## (01-1)-oriented triclinic Pr2Mn3Sb4S12 surface [P-1], terminated by S over Sb and, on the other side, terminated by S over S
DFT-r2SCAN results
mean surface energy: 0.37 J/m²
empty surface states below conduction bottom: 0.94 eV
mean tensile surface stress averaged over directions: 0.5 N/m

## rhombohedral MgS [R3m], Mg interstitial (Mg_{i})
DFT-HSE06 results
remark: further charges may be stable
transition level above valence band (+2/+1): 3.69 eV
transition level below conduction band (+2/+1): 0.84 eV
transition level above valence band (+1/0): 3.95 eV
transition level below conduction band (+1/0): 0.58 eV

## monoclinic HfO2 [P2_1/c], C-Si pair (C_{O}–Si_{Hf})
DFT-HSE06 results
remark: some electrons of Si_Hf(-2) may be the host's own
binding energy (positive if they attract) (Fermi level at the conduction band's bottom): -0.35 eV

## (0001)-oriented hexagonal Sc3IrGa3Ge2 surface [P-62m], terminated by Sc3Ir over Ga3Ge2 and, on the other side, terminated by Ga3Ge2 over Sc3Ir
DFT-r2SCAN results
mean surface energy: 2.01 J/m²
mean tensile surface stress averaged over directions: 1.7 N/m

## MoO3-II [P2_1/m], Ni dopant on a Mo site (Ni_{Mo})
r2SCAN+rVV10 with HSE06 band edges results
emission width at 300 K (electron capture at charge +1): 0.59 eV

## (10-1)-oriented monoclinic AgSbSO2F6 surface [P2_1/c], terminated by 4 F over F
DFT-r2SCAN results
empty surface states below conduction bottom: 0.26 eV
tensile surface stress averaged over directions: 0.2 N/m

## spinel MgIn2S4, Al dopant on a Mg site (Al_{Mg})
r2SCAN with HSE06 band edges results
transition level above valence band (+1/0): 2.70 eV
transition level below conduction band (+1/0): 0.05 eV

## BaSr2MgSi2O8 [P-3m1], Ba vacancy
DFT-HSE06 results
remark: further charges may be stable
transition level above valence band (-1/-2): 0.99 eV
transition level below conduction band (-1/-2): 5.67 eV